K2 Pb1 S1 Te1 in P21/m by r2SCANh+SOC → calculated band gap 1.60 eV